DFT results

Q: What does GGA-PBEsol give for tetragonal TaW4Mo4 (No. 139)?
A: The lowest optical phonon at the zone centre (negative if imaginary) is 118.1 cm⁻¹.

Task: estimate the HSE06 hybrid DFT result for trigonal Hf6In2N (No. 164) (remark: doubtful: it includes the strain energy of another functional's geometry).
Answer: energy of formation -0.53 eV per atom